{"compound": "orthorhombic Y3Ge4 (001) on an orthorhombic AlInN2 (010) [wurtzite (10-10)] substrate", "method": "r2SCAN+rVV10", "closest atomic contact across the interface [Å]": 2.16, "interfacial dipole energy [eV]": 0.0128}
{"compound": "tetragonal Ni3P (110) on a cubic ScPdSb (110) substrate", "method": "r2SCAN+rVV10", "closest atomic contact across the interface [Å]": 2.50, "interfacial dipole energy [eV]": 0.830}